DFT results

compound, case, functional, remark, "passivation energy relative to molecular N2 and H2, E_F at Si0.5Ge0.5 mid-gap, negative when exothermic [eV]", "passivation energy ΔE_pass with NH3 as precursor and 1/2 H2 as by-product (negative = exothermic), E_F at midgap of Si0.5Ge0.5 [eV]"
Ge dangling bond (backed by two Si and one Ge) with added NH2 near the interface of SiO2 on relaxed Si0.5Ge0.5(001), "0.9 Å deep in Si0.5Ge0.5, measured from interface 1", HSE06, "one site in one model; the site was built around H, so may be tight; a lower structure may be missing; not checked against measurements", -1.46, -0.35